First-principles data

With r2SCAN, we obtain for $\mathrm{Pd_{Ge}}$ in diamond-cubic Ge (Fd$\bar{3}$m, cubic) (N↑ − N↓ equivalent to 0 μB at q = 0 and 1 μB at q = -1) (remark: the spin is unsure; such values missed their lab check) an energy released on relaxing charge state 0 from the equilibrium geometry of charge state -1 to its own of 0.05 eV, a S$_{HR}$ in charge state 0, from the geometry of charge state -1 of 5.2, an effective phonon energy at charge 0, 0/-1 configuration coordinate of 9 meV, an energy released on relaxing charge state -1 from the equilibrium geometry of charge state 0 to its own of 0.04 eV, a S$_{HR}$ in charge state -1, from the geometry of charge state 0 of 4.8 and an effective phonon energy at charge -1, 0/-1 configuration coordinate of 8 meV. Calculations on $\mathrm{Ni_{i}}$ in alpha-Al$_2$O$_3$ (N↑ − N↓ equivalent to 1 μB at q = +3 and 2 μB at q = +2) with HSE06 (remark: such values missed their lab check) yield an energy released on relaxing charge state +3 from the equilibrium geometry of charge state +2 to its own of 1.34 eV, a S$_{HR}$ in charge state +3, from the geometry of charge state +2 of 18, an effective phonon energy at charge +3, +3/+2 configuration coordinate of 67 meV, an energy released on relaxing charge state +2 from the equilibrium geometry of charge state +3 to its own of 1.50 eV, a S$_{HR}$ in charge state +2, from the geometry of charge state +3 of 20 and an effective phonon energy at charge +2, +3/+2 configuration coordinate of 68 meV. With r2SCAN, we obtain for $\mathrm{C_{i}}$–$\mathrm{Mg_{Si}}$ in 4H-SiC (quasi-cubic (k) Si site, total magnetic moment 0 μB for q = +2 and 1 μB for q = +1, metastable configuration for q = +1) (remark: the same atoms are lower as another defect; such values missed their lab check) an energy released on relaxing charge state +2 from the equilibrium geometry of charge state +1 to its own of 0.45 eV, a S$_{HR}$ in charge state +2, from the geometry of charge state +1 of 8.3, an effective phonon energy at charge +2, +2/+1 configuration coordinate of 47 meV, an energy released on relaxing charge state +1 from the equilibrium geometry of charge state +2 to its own of 0.46 eV, a S$_{HR}$ in charge state +1, from the geometry of charge state +2 of 8.5 and an effective phonon energy at charge +1, +2/+1 configuration coordinate of 48 meV. With HSE06, we obtain for $\mathrm{Se_{Si}}$–$\mathrm{In_{Si}}$ in c-Si (N↑ − N↓ equivalent to 0 μB at q = +1 and 1 μB at q = 0) (remark: such values missed their lab check) an energy released on relaxing charge state +1 from the equilibrium geometry of charge state 0 to its own of 0.05 eV, a S$_{HR}$ in charge state +1, from the geometry of charge state 0 of 3.2, an effective phonon energy at charge +1, +1/0 configuration coordinate of 16 meV, an energy released on relaxing charge state 0 from the equilibrium geometry of charge state +1 to its own of 0.04 eV, a S$_{HR}$ in charge state 0, from the geometry of charge state +1 of 2.9 and an effective phonon energy at charge 0, +1/0 configuration coordinate of 15 meV. With r2SCAN, we obtain for W on Hf's site next to a vacancy of Hf in monoclinic HfO2 (P21/c) (net spin 1 μB at charge -1 and 0 μB at charge -2) (remark: one charge is never the lowest (negative U); from an extrapolated curve; such values missed their lab check) an energy released on relaxing charge state -1 from the equilibrium geometry of charge state -2 to its own of 1.14 eV and a S$_{HR}$ in charge state -1, from the geometry of charge state -2 of 35.